DFT-r2SCAN run on trigonal HfZrSnTe₆ in P3m1 finished: density of states within about 0.2 eV of the Fermi level = 0.209 states/eV per atom
MACE-MPA-0 (machine-learned potential) run on triclinic AlInGa₂S₄Se₂ in P1, uniaxial [010] strain of +0.8% (remark: without LO-TO splitting) finished: top optical phonon = 400 cm⁻¹
DFT-HSE06 run on orthorhombic Au₄AgSn₃ in Pmm2, uniaxial [001] strain of +1% finished: density of states within about 0.2 eV of the Fermi level = 0.336 states/eV per atom, energy relative to the unstrained cell = 0.413 meV/atom, uniaxial stress, positive in tension = 0.530 GPa
PET-OMAD-S (machine-learned potential) run on Sc2RuIn in P4/mmm, at 6 GPa (remark: without LO-TO splitting) finished: top optical phonon = 311 cm⁻¹